## reaction Ta(NH3)Cp2* → TaCp2* + NH3* on N-terminated ε-TaN(10-11)
rev-vdW-DF2 results
dTS(Ta-N), breaking bond: 3.40 Å
magnitude of the imaginary frequency at the transition state in the rigid-slab approximation: 85 1/cm
Q_ads^TS (Bader, net): -0.78 e
ZPE difference between transition state and initial state: -0.01 eV